Simulation summary

non-crystalline HfO2 carrying 6.7 fluorine atoms per nm² of surface, Cl atom (bonded to B, and to Hf of the surface; Cl-B 1.97 Å, Cl-surface Hf 2.62 Å) of intact adsorbed BCl3, adsorbed at an areal density of 0.84/nm²; PBEsol ΔSCF on r²SCAN+rVV10 geometries (remark: not checked against measurements; one small patch, and a learned potential made the glass; the surface is metastable, as it has a lower form); Cl 2p3/2 core-electron binding energy shift (ΔCEBE) relative to Cl bound to B in an isolated BCl3 molecule: -1.78 eV
clean monoclinic ZrO2(-111) surface, Cl atom (in CH3Cl2Si; bonded to Si, and to Zr of the surface; one of 2 alike) of reacted SiMeCl3 (split into CH3Cl2Si (on O and Zr) and Cl (on Zr)), adsorbed at an areal density of 0.75/nm²; r²SCAN ΔSCF on r²SCAN+rVV10 geometries (remark: not checked against measurements; other products may be lower); core-level Cl 2p3/2 binding-energy shift (relative to Cl bonded to Si in gaseous SiMeCl3): -0.90 eV; initial-state part of the Cl 2p3/2 shift (relative to Cl bonded to Si in gaseous SiMeCl3): 0.45 eV; final-state (screening) part of the Cl 2p3/2 shift (relative to Cl bonded to Si in gaseous SiMeCl3): -1.35 eV
adsorbate-free Al(111), Cl atom (in Cl5Si2; bonded to Si; one of 4 alike) of reacted Si2Cl6 (split into Cl5Si2 (on Al) and Cl (on Al)), adsorbed at an areal density of 0.91/nm²; r²SCAN ΔSCF on r²SCAN+rVV10 geometries (remark: not checked against measurements; other products may be lower; a charge-transfer final state, so the main line may lie higher); BE(Cl 2p3/2) + Φ(adsorbate-free surface) − BE(Cl 2p3/2, Cl bonded to Si in Si2Cl6 gas): -2.46 eV; electronic relaxation part of the work-function-corrected chlorine 2p3/2 XPS shift vs. Cl attached to Si in Si2Cl6 vapour (Φ of the adsorbate-free surface added): -1.51 eV
adsorbate-free Ru(0001), Cl atom (bonded to Ta, and to 2 Ru of the surface; one of 2 alike) of intact adsorbed TaCl5, adsorbed at an areal density of 0.99/nm²; r²SCAN ΔSCF on r²SCAN+rVV10 geometries (remark: not checked against measurements); ΔE_B(Cl 2p3/2) + Φ(adsorbate-free surface), relative to the average over 5 Cl bonded to Ta in gaseous TaCl5: -1.98 eV; initial-state part of the Cl 2p3/2 shift (relative to Cl bonded to Ta in gaseous TaCl5, a mean over 5 such atoms, after adding the adsorbate-free surface's work function): 0.69 eV; final-state (screening) part of the Cl 2p3/2 shift (relative to Cl bonded to Ta in gaseous TaCl5, a mean over 5 such atoms, after adding the adsorbate-free surface's work function): -2.67 eV
OH-terminated AlN(0001) with H2O replacing OH on one in four of the top Al atoms, Cl atom (bonded to Al; accepting an H bond from O; one of 3 alike) of intact adsorbed AlCl3, adsorbed at an areal density of 1.00/nm²; r²SCAN ΔSCF on r²SCAN+rVV10 geometries (remark: not checked against measurements; the slab has an unscreened polarization field; the surface is metastable, as it has a lower form; a bond of the surface opens); Cl 2p3/2 core-electron binding energy shift (ΔCEBE) relative to Cl bound to Al in an isolated AlCl3 molecule: -3.80 eV; initial-state component of the Cl 2p3/2 binding energy shift with respect to Cl bound to Al in gaseous AlCl3: -2.54 eV; final-state component ΔE_final of the Cl 2p3/2 shift from Cl bonded to Al in AlCl3 gas: -1.26 eV
am-SiO2 with a surface OH concentration of 4.1 per nm², Cl atom (in Cl4W; bonded to W; one of 4 alike) of the adsorbed product of the step O-H* + O-WCl5* → (O)2WCl4* + HCl (earlier: WCl6 binds at O-H and loses Cl as HCl), adsorbed at an areal density of 0.69/nm²; HSE06 ΔSCF on r²SCAN+rVV10 geometries (remark: not checked against measurements; one small patch, and a learned potential made the glass; the surface is metastable, as it has a lower form; the product may have lower forms; less sure, as electrons probably drifted into a level that the hole pulls down); Cl 2p3/2 core-electron binding energy shift (ΔCEBE) relative to Cl bound to W in an isolated WCl6 molecule: -0.95 eV
p(2×2)-O/Ir(111) (0.25 ML, fcc hollow), Cl atom (bonded to Si) of intact adsorbed SiMe2Cl2, adsorbed at an areal density of 0.98/nm²; r²SCAN ΔSCF on r²SCAN+rVV10 geometries (remark: not checked against measurements; at best metastable, as a reacted form is lower; the hole is probably overscreened in this small cell); core-level Cl 2p3/2 binding-energy shift (relative to Cl bonded to Si in gaseous SiMe2Cl2, after adding the adsorbate-free surface's work function): -0.36 eV; final-state (screening) part of the Cl 2p3/2 shift (relative to Cl bonded to Si in gaseous SiMe2Cl2, after adding the adsorbate-free surface's work function): -1.30 eV
(0001) face of beta-Si3N4 bearing 6.0 OH and 6.0 NH species per square nanometre, Cl atom (bonded to Si; one of 5 alike) of intact adsorbed Si2Cl6, adsorbed at an areal density of 0.67/nm²; HSE06 ΔSCF on r²SCAN+rVV10 geometries (remark: not checked against measurements; the surface is metastable, as it has a lower form; partly dissociated, with a bond stretched by over 18%; a bond of the surface opens); Cl 2p3/2 core-electron binding energy shift (ΔCEBE) relative to Cl bound to Si in an isolated Si2Cl6 molecule: -1.20 eV
bare (111) slab of bixbyite-phase In2O3, Cl atom (bonded to Mo) of intact adsorbed MoO2Cl2, adsorbed at an areal density of 0.56/nm²; PBEsol ΔSCF on r²SCAN+rVV10 geometries (remark: not checked against measurements; at best metastable, as a reacted form is lower; less sure, as electrons probably drifted into a level that the hole pulls down); Cl 2p3/2 core-electron binding energy shift (ΔCEBE) relative to Cl bound to Mo in an isolated MoO2Cl2 molecule: -2.32 eV
adsorbate-free Mo(110), Cl atom (bonded to Al, and to 2 Mo of the surface) of intact adsorbed AlMeCl2, adsorbed at an areal density of 0.89/nm²; r²SCAN ΔSCF on r²SCAN+rVV10 geometries (remark: not checked against measurements; at best metastable, as a reacted form is lower); core-level Cl 2p3/2 binding-energy shift (relative to Cl bonded to Al in gaseous AlMeCl2, after adding the adsorbate-free surface's work function): -1.93 eV; initial-state part of the Cl 2p3/2 shift (relative to Cl bonded to Al in gaseous AlMeCl2, after adding the adsorbate-free surface's work function): 1.25 eV; final-state (screening) part of the Cl 2p3/2 shift (relative to Cl bonded to Al in gaseous AlMeCl2, after adding the adsorbate-free surface's work function): -3.18 eV